Simulation summary

1. O at the Σ9 (114)[1-10] symmetric tilt grain boundary in bcc Mo, interstitial, 4.75 solute atoms per nm²: PBEsol + Landauer transport (remark: the same calculation in r2SCAN missed its lab check on pure metals' clean boundaries) solute-induced increase in specific grain boundary resistance 0.209 fΩ m², RA 1.05 fΩ m², mean reflection coefficient for electrons 57.1 %, Landauer conductance per unit cross-sectional area 0.5434 ×10¹⁵ S/m²
2. beta-Ga2O3 (space group C2/m), Fe on Ga's site, charge 0, spin 5/2, on the Ga site with 6 O at a mean 2.00 Å, about Cs symmetry, nucleus: Ga with 6 O at 1.94 to 2.07 Å, 3.05 Å from the atom with the most spin, mean of 2 alike: HSE06 (remark: the isotropic part lacks core polarization) Fermi contact term for ⁶⁹Ga 3.55 MHz, anisotropic part (A∥ − a_iso)/2 of the ⁶⁹Ga hyperfine interaction 0.71 MHz
3. hydroxylated monoclinic HfO2(001), with 7.6 bridging OH per nm², reaction O-H* + WF6 → O-WF5* + HF (first ligand exchange), simulation box cross-sectional area: 1.06 nm2: r2SCAN+rVV10 calculated band gap of the thin slab before the reaction step (surface states included) 4.80 eV
4. bulk solid GaF3 (space group R-3c), etch reaction GaF3(s) + 2 HCOOH(g) → GaF(HCOO)2(g) + 2 HF(g): rev-vdW-DF2//r2SCAN+rVV10 (remark: only r2SCAN+rVV10 has a lab check's verdict) overall reaction energy, normalised to the number of atoms removed 1.75 eV